| Compound | Space group | System | Functional | Remark | E(−/2−) - E_VBM [eV] | Pressure derivative of the (-1/-2) level position above the valence-band maximum [meV/GPa] | Pressure coefficient of EC − ε(-1/-2) [meV/GPa] |
|---|---|---|---|---|---|---|---|
| alpha-quartz SiO2 | P3221 | Hg on Si's site, in its lowest form at each charge | hybrid DFT (HSE06) | not checked against measurements | 3.77 | 17 | 88 |